First-principles data

- ordered Pt2Si0.75Ge0.25 (I4/mmm): PBE (remark: doubtful: it includes the strain energy of another functional's geometry) enthalpy of formation -0.5 eV/atom
- NiAgCu2 (P21/m), (010) surface, 4.0 Å film: PBEsol average distance from each atom to its closest neighbor 2.436 Å, height difference between the highest and lowest nuclei in the film 2.933 Å, smallest interatomic separation 2.239 Å
- WC-type TaN, (11-20) surface plane, t_film = 10.2 Å: SevenNet-l3i5 (machine-learned potential) surface energy σ 2.5 J m-2
- AlVScAs (Pmn21): BLYP calculated bandgap 0.0 eV
- ordered HgTe0.5Se0.5 (P-4m2): r2SCAN+D3(BJ)-ATM (remark: doubtful) GH 10.54 GPa, E_VRH 29.40 GPa, Voigt-Reuss-Hill Poisson ratio ν_VRH 0.395, polycrystalline longitudinal elastic wave velocity vl 2.777 km s⁻¹, S-wave velocity of the polycrystalline material 1.157 km s⁻¹, Debye temperature ΘD from the average sound velocity 122.7 K
- ZrS2, sheet, under +1% of biaxial strain in its plane: HSE06 conduction band minimum below the vacuum level 5.0 eV
- AlVO3 (R-3), (0001) surface plane, t_film = 4.5 Å: PBEsol vacuum work function 3.4 eV
- rock-salt ZnO (Fm-3m), (110) surface plane, t_film = 15.1 Å: PBEsol (remark: doubtful: the gap is so narrow that the bands may be crossed or inverted) calculated bandgap 0.1 eV [experiment: bulk ZnO (P63mc): band gap = 3.2 eV (bulk)]
- AlSb (F-43m), neutral Sb vacancy, 32-atom cell: PBEsol (remark: doubtful) M_tot per cell 0.301 Bohr magnetons, maximum local spin moment 0.012 Bohr magnetons
- Al3CrO6 (R3), neutral aluminum vacancy defect (site 3 of 3), 40 atoms per supercell: PBE+U M_tot per cell 9 Bohr magnetons, maximum local spin moment 2.846 Bohr magnetons
- SnInAg (Cm), (010) surface plane, t_film = 8.5 Å: PBE surface energy σ 0.3 J m-2
- AlSc2N3 (C2/m): PBE average high-frequency dielectric constant 9.053